BRh6Zn2 (Fm-3m)
functional: r²SCAN
mean Bader charge on rhodium atoms: -0.24 e
mean Bader charge on zinc atoms: 0.58 e
mean Bader charge on boron atoms: 0.29 e

AlBa2F9Zn (Pnma)
functional: r²SCAN
mean Bader charge on barium atoms: 1.76 e
mean Bader charge on zinc atoms: 1.50 e
mean Bader charge on aluminum atoms: 2.63 e
mean Bader charge on fluorine atoms: -0.85 e

C17H16OS (P-1)
functional: r2SCAN+rVV10
mean Bader charge on carbon atoms: 0.02 e
mean Bader charge on hydrogen atoms: 0.06 e
mean Bader charge on oxygen atoms: -1.21 e
mean Bader charge on sulfur atoms: -0.04 e

La3O6Ti (Cmc2_1)
functional: r2SCAN+U
mean Bader charge on lanthanum atoms: 2.12 e
mean Bader charge on titanium atoms: 1.92 e
mean Bader charge on oxygen atoms: -1.38 e

C10H6Br6HgN2 (C2/m)
functional: r2SCAN+rVV10
mean Bader charge on mercury atoms: 0.86 e
mean Bader charge on carbon atoms: 0.21 e
mean Bader charge on nitrogen atoms: -1.29 e
mean Bader charge on hydrogen atoms: 0.13 e
mean Bader charge on bromine atoms: -0.20 e

Al2CrIr2MgTi2 (P-4m2)
functional: r²SCAN
mean Bader charge on magnesium atoms: 1.55 e
mean Bader charge on titanium atoms: 1.32 e
mean Bader charge on chromium atoms: 0.12 e
mean Bader charge on iridium atoms: -3.73 e
mean Bader charge on aluminum atoms: 1.57 e

Ca2Cu4GaZn3 (P-4m2)
functional: r²SCAN
mean Bader charge on calcium atoms: 1.42 e
mean Bader charge on copper atoms: -0.52 e
mean Bader charge on zinc atoms: -0.20 e
mean Bader charge on gallium atoms: -0.17 e

Ba2USbSe6 (P21/c)
functional: r2SCAN+rVV10
mean Bader charge on barium atoms: 1.49 e
mean Bader charge on uranium atoms: 1.94 e
mean Bader charge on antimony atoms: 1.14 e
mean Bader charge on selenium atoms: -1.01 e